First-principles data

[DFT (PBEsol)] orthorhombic VPdSi [Pnma]: average volume per atom = 13.7 Å3/atom
[r2SCAN meta-GGA] trigonal Ta9B19N25 [P3]: magnetization M = 0.00 μ_B/atom
[r2SCAN meta-GGA] rhombohedral ZnBeWMoN4 [R3m]: E_form = -0.63 eV atom⁻¹
[r2SCAN meta-GGA] orthorhombic La4CuMn3P3O4Te [Pmm2]: modulus of elasticity in shear = 41 GPa, elastic modulus = 104 GPa